Simulation summary

DFT (r2SCAN) predicts that Cs3Nd2HoO6 in C2/m has a closest Ho–O contact distance of 2.32 Å, a closest Nd–O contact distance of 2.43 Å and a closest Cs–O contact distance of 3.07 Å.
DFT (r2SCAN) predicts that Sr2NiPd3Ga4 in P-4m2 has a closest Ni–Ga contact distance of 2.47 Å, a closest Pd–Ga contact distance of 2.47 Å and a closest Sr–Ni contact distance of 3.28 Å.
r²SCAN+rVV10 predicts that Si2NCl5 in P21/c has a closest Si–N contact distance of 1.70 Å and a closest Si–Cl contact distance of 2.02 Å.
DFT (r2SCAN) gives Ta3Nb2W3 in Immm a closest Ta–W contact distance of 2.77 Å and a closest Nb–W contact distance of 2.78 Å.
r²SCAN+rVV10 predicts that CrNiFr2S4 in P-1 has a closest Cr–S contact distance of 2.15 Å, a closest Ni–S contact distance of 2.18 Å and a closest Fr–S contact distance of 3.57 Å.
DFT (r2SCAN) predicts that Au3Ca2 in Cmcm has a minimum Au–Au interatomic distance of 2.70 Å and a closest Ca–Au contact distance of 3.00 Å.
DFT (r2SCAN) gives Mg2TaRh5B2 in P4/mbm a closest Rh–B contact distance of 2.18 Å, a closest Ta–Rh contact distance of 2.63 Å and a closest Mg–B contact distance of 2.72 Å.
DFT (r2SCAN) gives Sr2PdAu3 in Pmm2 a closest Pd–Au contact distance of 2.66 Å, a minimum Au–Au interatomic distance of 2.73 Å, a closest Sr–Au contact distance of 3.28 Å and a closest Sr–Pd contact distance of 3.29 Å.